Crystal & Space group & System & observed & Functional & Remark & Result \\
\hline
SnPS$_3$ & - & $\mathrm{Tl_{Sn}}$ in a sheet, dopant: Tl, 25% & - & DFT (PBEsol) & - & total spin magnetic moment of the cell 1 μB; maximum local spin moment 0.189 μB \\
Nb5O2 & I4/mmm & - & - & rVV10 & - & mean density of states in a window of roughly ±0.4 eV centred on E$_F$ 0.649 states/eV per atom \\
tetragonal MgZn$_2$WN$_4$ (100) surface & I$\bar{4}$2m & film 11.7 angstroms in thickness & - & DFT-LDA & doubtful: it includes the strain energy of another functional's geometry & surface energy σ 2.38 J m⁻² \\
Y2NiZn & Fm-3m & (110) surface, 12.1 Å film & - & DFT-LDA & doubtful: it includes the strain energy of another functional's geometry & surface energy σ 1.41 J m⁻² \\
α-Ga$_2$O$_3$ (11$\bar{2}$0) surface & - & film 5.0 angstroms in thickness & bulk Ga2O3 (α, corundum, R-3c): band gap 5.1 eV & DFT-LDA & - & calculated band-gap energy 1.56 eV \\
tetragonal PtNi$_2$PdGe$_2$Si$_2$ & I4mm & - & - & PET-OMat-S (machine-learned potential) & - & cell volume per atom 14.0 Å3/atom \\
La6RuIr2Rh & R3 & Hf substituting for La (site 2 of 2), 1 in 18 & - & optB88-vdW & doubtful: it includes the strain energy of another functional's geometry & energy of substitution 0.14 eV \\
monoclinic Na$_2$HOBr & P2$_1$/m & - & - & DFT (PBEsol) & without LO-TO splitting & highest optical phonon frequency at Γ 3609 1/cm \\